Calculated properties

Calculations on Cu6Sn5 in C2/c with DFT-r2SCAN yield a mean phonon frequency (Cu) of 139 cm-1 and a mean phonon frequency (Sn) of 108 cm-1.
Calculations on ZnFeP2O7 in #2 with r²SCAN+U yield a mean phonon frequency (Zn) of 164 cm-1, a mean phonon frequency (Fe) of 199 cm-1, a mean phonon frequency (P) of 645 cm-1 and a mean phonon frequency (O) of 521 cm-1.
With r²SCAN+rVV10, we obtain for the gold chromium telluride AuCrTe4 in #10 a mean phonon frequency (Au) of 96 cm-1, a mean phonon frequency (Cr) of 205 cm-1 and a mean phonon frequency (Te) of 108 cm-1.
With DFT-r2SCAN, we obtain for PKU-5 (Al4B6O15) a mean phonon frequency (Al) of 438 cm-1, a mean phonon frequency (B) of 911 cm-1 and a mean phonon frequency (O) of 578 cm-1.
Calculations on intermetallic Sr3Ir4Sn4 in #217 with DFT-r2SCAN yield a mean phonon frequency (Sr) of 102 cm-1, a mean phonon frequency (Ir) of 118 cm-1 and a mean phonon frequency (Sn) of 141 cm-1.
Calculations on Ca2CdSb2 in Pnma with r²SCAN+rVV10 yield a mean phonon frequency (Ca) of 151 cm-1, a mean phonon frequency (Cd) of 96 cm-1 and a mean phonon frequency (Sb) of 104 cm-1.
Calculations on ordered Ba0.5Sr0.5Si2 in #62 with DFT-r2SCAN yield a mean phonon frequency (Ba) of 85 cm-1, a mean phonon frequency (Sr) of 84 cm-1 and a mean phonon frequency (Si) of 247 cm-1.
With DFT-r2SCAN, we obtain for the neodymium phosphide NdP5 in #11 a mean phonon frequency of 265 cm-1, a Debye temperature of the mean phonon frequency of 509 K, a widest phonon gap of 77 cm-1, a zero point energy of 49.4 meV/atom and an isochoric specific heat at 298 K of 0.426 J/(g K).